{"formula": "4H-carborundum", "case": "W_{Si} defect, 4H, charge state -1, S = 3/2, hexagonal Si site, approximately C_3v symmetry", "xc": "DFT-HSE06", "combined contribution of all carbon atoms to the net spin magnetisation [electrons]": 0.58, "combined contribution of all silicon atoms to the net spin magnetisation [electrons]": 0.76, "combined contribution of all tungsten atoms to the net spin magnetisation [electrons]": 1.66}